Calculated properties

r²SCAN+rVV10 run on Y2O3(111) (bixbyite, hydroxylated, 3.1 bridging OH/nm²), band of the bend of OH bonded to three Y (the higher in wavenumber of 2 such; 2 modes per cell) at the reacting site before the step O-H* + MoO2Cl2 → O-MoO2Cl* + HCl, cell covering 1.9 square nanometres (remark: such values missed their lab check in r2SCAN+rVV10) finished: lowest harmonic frequency in the band = 555 1/cm, ν̃_harm of the band's highest-wavenumber component = 580 1/cm
r²SCAN+rVV10 run on α-cristobalite SiO2(101) with 4.9 single silanols per nm², reaction O-AlMeCl* + OH → O-AlMe(OH)* + Cl (ligand's substitution by a radical; following O-H* + AlMe2Cl → O-AlMeCl* + CH4; the grafted Al is bonded to one O and one OH of the surface), 1.63 nm² cell (remark: not checked against measurements; no saddle was found) finished: activation barrier relative to the start of the reaction pathway = 0.00 eV, overall energy barrier including desorption (largest rise from any state to a later one) = 0.55 eV
r2SCAN meta-GGA run on interstitial Ir atom in sp²-bonded a-BN, q = -1, average of the lowest-energy sites of the cells (remark: the glass is a bond-switching model) finished: Ir Bader charge = -0.20 e, net spin moment = 0.0 μ_B
G0W0@ωB97X-D3(BJ)//ωB97X-D3(BJ) run on gaseous AsF4, name: arsenic tetrafluoride (remark: not checked against measurements) finished: BE of occupied level 7 (levels counted from the highest, degeneracies grouped) = 18.8 eV, BE of occupied level 8 (levels counted from the highest, degeneracies grouped) = 19.2 eV, BE of occupied level 9 (levels counted from the highest, degeneracies grouped) = 22.6 eV, BE of occupied level 10 (levels counted from the highest, degeneracies grouped) = 23.1 eV, BE of occupied level 11 (levels counted from the highest, degeneracies grouped) = 37.1 eV, BE of occupied level 12 (levels counted from the highest, degeneracies grouped) = 38.0 eV